First-principles data

reaction (CH3)2NNH2* → N(CH3)2* + NH2* on Ru(0001) precovered with 1.9 (Cp) per nm², 1.59 nm² cell / RPBE//rev-vdW-DF2 (remark: any barrier to entering the layer is left out) / ETS − E(gas-phase reactant) 0.65 eV
reaction Rh(hfac)(CO)2* → Rh(CO)2* + hfac* on Rh(111) precovered with 5.7 CO per nm², 1.57 nm² cell, hfac: hexafluoroacetylacetonate / RPBE//rev-vdW-DF2 (remark: the barrier may be too high, as the path starts above the reactants' lowest state) / ETS − E(gas-phase reactant) 2.53 eV / transition-state destabilisation relative to the clean surface, both energies referenced to the gas (positive = less stable) 2.06 eV
H2O2* → OOH* + H* over Mo(110) carrying 1.1 PhMe/nm², 1.75 nm² cell / RPBE//rev-vdW-DF2 (remark: only an estimate, as no saddle converged; a reactant or product has no intact minimum) / ETS − E(gas-phase reactant) -0.18 eV